compound & symmetry & system & method & A_iso(¹³C) [MHz] & ¹³C anisotropic hyperfine parameter b (A∥ = a + 2b) [MHz] & ∫(ρ↑ − ρ↓) dV over the atom's Voronoi cell [electrons] \\
\hline
C (carbon) & #227 & complex of a substitutional oxygen impurity and a substitutional nitrogen impurity (O(C)–N(C)), charge 0, spin 1/2, about Cs symmetry, nucleus: C with 4 C at 1.54 to 1.55 Å, 2.51 Å from the atom with the most spin, mean of 2 alike & DD-PBE0 on HSE06 geometries & 15.0 & 1.43 & 0.011 \\